the gas-phase reaction InF → In + F
functional: PBE0-D3(BJ)
remark: not checked against measurements; spin-orbit coupling is treated only roughly
enthalpy of bond dissociation at 298 K: 507.4 kJ mol⁻¹
molar reaction entropy Δ_rS_m at 298 K and 1 bar: 96 J/(mol K)

gas-phase reaction ZrF4(C2H4) → ZrF4 + C2H4
functional: PBE0-D3(BJ)
remark: not checked against measurements
enthalpy of bond dissociation at 298 K: 28.1 kJ mol⁻¹
molar reaction entropy Δ_rS_m at 298 K and 1 bar: 117 J/(mol K)

gas-phase reaction NbF4(NHMe) → NbF4 + NHMe
functional: CCSD(T)//PBE0-D3(BJ)
remark: not checked against measurements
enthalpy of bond dissociation at 298 K: 330.9 kJ mol⁻¹

the gas-phase reaction SbH2(OEt) → SbH2 + OEt
functional: ωB97M-V//PBE0-D3(BJ)
remark: not checked against measurements
enthalpy of bond dissociation at 298 K: 263.6 kJ mol⁻¹
reaction Gibbs energy, Δ$_{r}$G, at T = 298 K and p = 1 bar: 211 kJ mol⁻¹
reaction Gibbs energy, Δ$_{r}$G, at T = 500 K and p = 1 bar: 175 kJ mol⁻¹
reaction Gibbs energy, Δ$_{r}$G, at T = 700 K and p = 1 bar: 139 kJ mol⁻¹

gas-phase reaction SiF4(NH3) → SiF4 + NH3
functional: ωB97M(2)//PBE0-D3(BJ)
remark: not checked against measurements
enthalpy of bond dissociation at 298 K: 31.4 kJ mol⁻¹

gas-phase reaction TiCl3(OSiMe3) → TiCl3 + OSiMe3
functional: r2SCAN-D4//PBE0-D3(BJ)
remark: not checked against measurements
enthalpy of bond dissociation at 298 K: 476.4 kJ mol⁻¹

gas-phase reaction FeCp2 → FeCp + Cp
functional: r2SCAN-D4//PBE0-D3(BJ)
remark: not checked against measurements; a ground state's spin is unsure
enthalpy of bond dissociation at 298 K: 447.5 kJ mol⁻¹

the gas-phase reaction YCl3(NH3) → YCl3 + NH3
functional: ωB97M-V//PBE0-D3(BJ)
remark: not checked against measurements
enthalpy of bond dissociation at 298 K: 142.7 kJ mol⁻¹
reaction Gibbs energy, Δ$_{r}$G, at T = 298 K and p = 1 bar: 104 kJ mol⁻¹
reaction Gibbs energy, Δ$_{r}$G, at T = 500 K and p = 1 bar: 76 kJ mol⁻¹
reaction Gibbs energy, Δ$_{r}$G, at T = 700 K and p = 1 bar: 48 kJ mol⁻¹

gas-phase reaction BCl3(PMe3) → BCl3 + PMe3
functional: CCSD(T)//PBE0-D3(BJ)
enthalpy of bond dissociation at 298 K: 119.7 kJ mol⁻¹

the gas-phase reaction WOF4(OH2) → WOF4 + H2O
functional: ωB97M(2)//PBE0-D3(BJ)
remark: this method missed its lab check
enthalpy of bond dissociation at 298 K: 73.4 kJ mol⁻¹

gas-phase reaction CHI3 → CI3 + H
functional: r2SCAN-D4//PBE0-D3(BJ)
enthalpy of bond dissociation at 298 K: 358.1 kJ mol⁻¹

gas-phase reaction Sc(NHMe)3 → Sc(NHMe)2 + NHMe
functional: r2SCAN-D4//PBE0-D3(BJ)
remark: not checked against measurements
enthalpy of bond dissociation at 298 K: 368.9 kJ mol⁻¹

the gas-phase reaction BMe2(iBu) → BMe2 + iBu
functional: ωB97M(2)//PBE0-D3(BJ)
remark: not checked against measurements
enthalpy of bond dissociation at 298 K: 426.9 kJ mol⁻¹

gas-phase reaction Hf(OMe)4(OMe2) → Hf(OMe)4 + Me2O
functional: ωB97M(2)//PBE0-D3(BJ)
remark: not checked against measurements
enthalpy of bond dissociation at 298 K: 49.7 kJ mol⁻¹

gas-phase reaction CH3Cl → CH2Cl + H
functional: ωB97M(2)//PBE0-D3(BJ)
enthalpy of bond dissociation at 298 K: 416.4 kJ mol⁻¹

gas-phase reaction Si(nPr)F3 → SiF3 + nPr
functional: PBE0-D3(BJ)
enthalpy of bond dissociation at 298 K: 394.7 kJ mol⁻¹
molar reaction entropy Δ_rS_m at 298 K and 1 bar: 190 J/(mol K)

gas-phase reaction WI2 → WI + I
functional: r2SCAN-D4//PBE0-D3(BJ)
enthalpy of bond dissociation at 298 K: 303.6 kJ mol⁻¹

gas-phase reaction GaH3(py) → GaH3 + pyridine, py: pyridine
functional: PBE0-D3(BJ)
remark: this method missed its lab check
enthalpy of bond dissociation at 298 K: 94.8 kJ mol⁻¹
molar reaction entropy Δ_rS_m at 298 K and 1 bar: 131 J/(mol K)

gas-phase reaction NCl2 → NCl + Cl
functional: ωB97M(2)//PBE0-D3(BJ)
remark: not checked against measurements
enthalpy of bond dissociation at 298 K: 187.0 kJ mol⁻¹

gas-phase reaction Ga(NMe2)2(OiPr) → Ga(NMe2)(OiPr) + NMe2
functional: CCSD(T)//PBE0-D3(BJ)
remark: not checked against measurements
enthalpy of bond dissociation at 298 K: 312.5 kJ mol⁻¹

the gas-phase reaction InF3(NMe3) → InF3 + NMe3
functional: ωB97M(2)//PBE0-D3(BJ)
remark: this method missed its lab check
enthalpy of bond dissociation at 298 K: 167.4 kJ mol⁻¹

gas-phase reaction Co(acnac)2 → Co(acnac) + acnac, acnac: 4-methylamino-3-penten-2-onato
functional: r2SCAN-D4//PBE0-D3(BJ)
remark: not checked against measurements; a ground state's spin is unsure
enthalpy of bond dissociation at 298 K: 419.6 kJ mol⁻¹

gas-phase reaction ReO3(NEt2) → ReO3 + NEt2
functional: PBE0-D3(BJ)
remark: not checked against measurements
enthalpy of bond dissociation at 298 K: 349.9 kJ mol⁻¹
molar reaction entropy Δ_rS_m at 298 K and 1 bar: 185 J/(mol K)

the gas-phase reaction MoCl(NH2)4 → Mo(NH2)4 + Cl
functional: PBE0-D3(BJ)
enthalpy of bond dissociation at 298 K: 338.3 kJ mol⁻¹
molar reaction entropy Δ_rS_m at 298 K and 1 bar: 115 J/(mol K)

gas-phase reaction Ga(CH2tBu)Cl2 → GaCl2 + CH2tBu
functional: ωB97M(2)//PBE0-D3(BJ)
remark: not checked against measurements
enthalpy of bond dissociation at 298 K: 314.9 kJ mol⁻¹

gas-phase reaction In(C5Me5) → In + C5Me5
functional: CCSD(T)//PBE0-D3(BJ)
remark: not checked against measurements; spin-orbit coupling is treated only roughly
enthalpy of bond dissociation at 298 K: 284.2 kJ mol⁻¹

gas-phase reaction Bi(NMe2)3 → Bi(NMe2)2 + NMe2
functional: ωB97M-V//PBE0-D3(BJ)
remark: not checked against measurements
enthalpy of bond dissociation at 298 K: 186.3 kJ mol⁻¹
reaction Gibbs energy, Δ$_{r}$G, at T = 298 K and p = 1 bar: 126 kJ mol⁻¹
reaction Gibbs energy, Δ$_{r}$G, at T = 500 K and p = 1 bar: 85 kJ mol⁻¹
reaction Gibbs energy, Δ$_{r}$G, at T = 700 K and p = 1 bar: 45 kJ mol⁻¹

gas-phase reaction InH2Br → InHBr + H
functional: ωB97M-V//PBE0-D3(BJ)
remark: not checked against measurements
enthalpy of bond dissociation at 298 K: 291.4 kJ mol⁻¹
reaction Gibbs energy, Δ$_{r}$G, at T = 298 K and p = 1 bar: 256 kJ mol⁻¹
reaction Gibbs energy, Δ$_{r}$G, at T = 500 K and p = 1 bar: 231 kJ mol⁻¹
reaction Gibbs energy, Δ$_{r}$G, at T = 700 K and p = 1 bar: 206 kJ mol⁻¹

gas-phase reaction HfCl3(acac) → HfCl2(acac) + Cl, acac: acetylacetonato
functional: CCSD(T)//PBE0-D3(BJ)
remark: not checked against measurements
enthalpy of bond dissociation at 298 K: 412.1 kJ mol⁻¹

gas-phase reaction ZrCl3(Me-amd) → ZrCl3 + Me-amd, Me-amd: N,N'-dimethylacetamidinato
functional: r2SCAN-D4//PBE0-D3(BJ)
remark: not checked against measurements
enthalpy of bond dissociation at 298 K: 437.8 kJ mol⁻¹

gas-phase reaction V(NEt2)4 → V(NEt2)3 + NEt2
functional: ωB97M-V//PBE0-D3(BJ)
remark: not checked against measurements
enthalpy of bond dissociation at 298 K: 268.5 kJ mol⁻¹
reaction Gibbs energy, Δ$_{r}$G, at T = 298 K and p = 1 bar: 205 kJ mol⁻¹
reaction Gibbs energy, Δ$_{r}$G, at T = 500 K and p = 1 bar: 160 kJ mol⁻¹
reaction Gibbs energy, Δ$_{r}$G, at T = 700 K and p = 1 bar: 116 kJ mol⁻¹

gas-phase reaction ZnH(iBu) → ZnH + iBu
functional: CCSD(T)//PBE0-D3(BJ)
remark: the same calculation in ωB97M-V missed its lab check
enthalpy of bond dissociation at 298 K: 311.2 kJ mol⁻¹